Calculated properties

Au1 Ga1 Ge1 Se4 [I4̄], +6.75% shear strain between [001] and [100]
functional: PBE
computed minimum direct energy gap: 0.458 eV

Cu3 In2 O6 Sc1 [P3̄m1]
functional: PBEsol+U
V/N: 13.3 Å^3/atom

C1 Si1 Ta1 Zr1 [R3m]
functional: PBEsol
near-Fermi-level density of states (DOS, window half-width ≈ 0.2 eV): 0.618 states/eV per atom
average band velocity magnitude at EF: 4.190 10⁵ m/s

Ag1 Au3 In2 [C2/m], at 2 GPa
functional: PBEsol
V/N: 18.5 Å^3/atom

FePd3B2 [Fmm2]
functional: PBE
remark: not the ground state
density: 9.633 g cm⁻³
mean NN distance: 2.294 Å
a: 4.726 Å
b: 7.673 Å
c: 7.544 Å
average distance from the Pd site to its 15 nearest neighbors: 2.698 Å

ordered In₀.₅Ga₀.₅Bi [P3m1]
functional: PBEsol
V/N: 34.8 Å^3/atom

Ag2 Sn3 [P3̄m1]
functional: PBE
V/N: 25.3 Å^3/atom

Eu1 Se1 Sr1 Te1 [R3m], -3% uniaxial strain along [0001]
functional: PBE
average transverse strain: 0.924 %